Computed values

compound	system	functional	remark	¹¹⁵In nuclear quadrupole coupling constant (C_Q) [MHz]
InGaZnO4 (amorphous, low density, 5.24 g/cm³)	In atom (bonded to 5 O and 1 H; to 5 O without the defect; 1.96 Å from the defect) at interstitial H (charge -1; as H on metal; nearest metals Ga at 1.6 Å, In at 2.0 Å, Ga at 2.9 Å, Ga at 3.1 Å and Ga at 3.1 Å)	LAK on r²SCAN geometries	such values missed their lab check, which had only other elements; a learned potential made the glass; usually not the lowest form at this charge; the sign means little, as η is near 1	107